Simulation summary

At the DFT (LDA) level, a two-dimensional crystal of Sn₃SSe₅ (space group Cm, no. 8) (layer count 1) (remark: doubtful) shows an electron effective mass m* of 0.30 mₑ.
At the DFT-r2SCAN level, W substituting for Ta (next to 4 Nb and 4 Ta) in NbTa₃ (space group Fm3̄m, no. 225) (substituted fraction x = 1/24) shows a unit-cell edge length a of 6.605 angstrom, a mean distance between the dopant and its 8 nearest neighbours of 2.813 angstrom and a lattice volume change on a per-atom basis of -0.412 %.
According to r2SCAN0, a neutral Ga monovacancy in Al₂GaBN₄ (space group Pm, no. 6) (simulation box of 32 atoms) (remark: doubtful) has a calculated maximum bandgap in the neighbourhood of the Fermi energy of 1.568 eV.
According to HSEsol, a two-dimensional crystal of berndtite (SnS₂) (space group P3̄m1, no. 164) (thickness of 2 layers) has a calculated direct band gap of 2.486 eV. As measured, bulk SnS2 (CdI2 type (C6), P-3m1) has a smallest direct gap of 2.88 eV (direct transition, optical absorption).
At the DFT-PBE level, Sb substituting for Ge (site 1 of 3) in Ge₃Si₃N₈ (space group Cc, no. 9) (substituted fraction x = 1/6) shows a net magnetic moment of the simulation cell (spin only) of 0.944 μB and a highest spin moment of any atom of 0.127 μB.
According to DFT-PBE, the (100) facet of NbYO₄ (space group P2₁, no. 4) (t_film = 15.3 Å) has a CBM depth below vacuum of 4.32 eV.
According to DFT-r2SCAN, the (100) surface of FeB-type TiSi (space group Pnma) (13.1 Å film) has a WF of 2.92 eV.
According to DFT-r2SCAN, MoTi₃Hf₂N₆ (space group Cm, no. 8) has a formation energy from the elements of -1.65 eV atom⁻¹.
At the r2SCAN+SOC level, the (112̄0) facet of NbTaN (space group P3m1, no. 156) (t_film = 6.2 Å) shows a D(E) averaged from about 0.2 eV below to about 0.2 eV above E_F of 0.638 states/eV per atom.
According to PET-OMat-S (machine-learned potential), MnCdTe₂ (space group P3̄m1, no. 164) has a lowest ω_opt(Γ) (< 0 if imaginary) of 58.14 1/cm.
According to r2SCAN+rVV10, a two-dimensional crystal of SnO (space group Pmn2₁, no. 31) (thickness of 2 layers) has a valence band maximum below the vacuum level of 5.49 eV. As measured, SnO (P4/nmm) has an ionisation energy of 4.65 eV (film, p-type, measured in air, photoelectron spectroscopy in air).
According to DFT-PBE, Cu substituting for Zn (site 2 of 5) in Zn₅CdO₆ (space group P3m1, no. 156) (substituted fraction x = 1/15) has a net magnetic moment of the simulation cell (spin only) of 1.013 μB and a highest spin moment of any atom of 0.566 μB.